First-principles data

r2SCAN + spin-orbit coupling gives p-type conduction in AlKAs₂O₇ (P-1, no. 2) (remark: The holes are so heavy that they may hop rather than move in bands, which the calculation assumes) a highest power factor over relaxation time (300 K) of 7.6 ×10¹⁰ W/(m K² s), a highest power factor over relaxation time (600 K) of 9.1 ×10¹⁰ W/(m K² s) and a highest power factor over relaxation time (900 K) of 9.4 ×10¹⁰ W/(m K² s).
r2SCAN+rVV10 gives InAlSb2 (P-4m2) (remark: without LO-TO splitting) a highest zone-center phonon frequency of 315 cm-1.
HSE06 + spin-orbit coupling gives holes in Ba2SnS4 (P21/c) a Seebeck coefficient at 600 K (doping 1e+18 per cm³) of 719 μV/K, a Seebeck coefficient at 600 K (doping 1e+19 per cm³) of 520 μV/K, a Seebeck coefficient at 600 K (doping 1e+20 per cm³) of 321 μV/K and a Seebeck coefficient at 600 K (doping 1e+21 per cm³) of 115 μV/K.
r2SCAN+rVV10 predicts that SnLa₂Se₄ (C2/m, no. 12) (remark: without LO-TO splitting) has a highest zone-center phonon frequency of 175 cm-1.